Calculated properties

Compound & Theory & Reaction energy of the hop [eV] & Migration barrier height ΔE_m [eV] \\
\hline
Si³⁺–Si³⁺–O jump of O (entry 1, 2.26 Å Si–Si bond, 123° Si–O–Si angle) in SiO₂/Si(001) interface model B strained by -5.0% & hybrid DFT (HSE06) & 6.35 & 6.91 \\
C making the Si(0)-Si(+3)-O diffusion jump at the (111)-oriented Si/SiO₂ boundary subjected to -10.0% strain (structural model A, entry no. 55: 2.34 Å Si-Si bond, 143° Si-O-Si angle) & PET-MAD (a learned potential) & 1.65 & 1.65 \\